DFT results

Within PBEsol+D3(BJ), Cs2RbTlCl4 (I4/mmm) (+1% uniaxial strain along [001]) is found to have a mean atomic volume of 36.0 A^3/atom.
Within r²SCAN, CaMg2Au3 (P4/mmm) (remark: without LO-TO splitting) is found to have a highest Γ-point phonon frequency of 245 cm^-1.
Ag2CoSnS4 (I-42m, #121) (ε_biax = +0.8% in the (100) plane) was studied in HISS, where its mean atomic volume equals 23.0 A^3/atom.
Within r2SCAN+SOC, CuGaW2O6 (R3, #146) (ε_biax = +0.8% in the (0001) plane) is found to have a mean atomic volume of 10.5 A^3/atom.
Within r²SCAN, CaCdVO4 (Cm, #8) is found to have a density ρ of 4.655 g/cm3, an average nearest-neighbor distance of 1.995 angstrom, a unit-cell edge length a of 12.15 angstrom, a cell length b of 3.222 angstrom, a length of lattice vector c of 5.327 angstrom and a conventional unit-cell parameter β of 113.8 °.
Mo2C (P-3m1, #164) was studied in PET-MAD-S 1.6 (machine-learned potential), where its min. optical phonon freq. at Γ (imag. as negative) equals 164.9 cm^-1.
ZrCu5Sb (P4/mmm, #123) was studied in PBEsol, where its density of states within about 0.2 eV of the Fermi energy equals 0.603 states/eV per atom, its elastic stiffness constant C11 equals 104.0 GPa, its elastic stiffness constant C12 equals 129.5 GPa, its elastic stiffness constant C13 equals 98.54 GPa, its elastic stiffness constant C33 equals 155.9 GPa and its elastic stiffness constant C44 equals 34.93 GPa.
Within PET-OMat-S (machine-learned potential), Ca4Au (Pm-3m) (remark: without LO-TO splitting) is found to have a highest Γ-point phonon frequency of 212 cm^-1.